At the PBEsol ΔSCF on r²SCAN+rVV10 geometries level, a surface As atom (bonded to H and 3 Ga; 0.4 Å below the adsorbate-free surface's top heavy atom) beside reacted HCl (split into Cl (on Ga) and H (on As)) on bare GaAs(110) (coverage 0.74 per nm²) (remark: its lab check passed, but had no case like this; its calibration, in a metal, may not carry over; other products may be lower) shows an As 3d5/2 BE (vs. E_vac of the adsorbate-free surface, one-point calibration to experiment) of 46.49 eV.